crystal & symmetry & system & functional & average Si–Si bond length over 3 bonds to the defect Si [Å] & net spin magnetic moment [Bohr magnetons] \\
\hline
4H-SiC & P63mc & Ga on Si's site next to Si on C's site, 4H polytype, charge 0, Cs symmetry & r2SCAN & 2.150 & 1 \\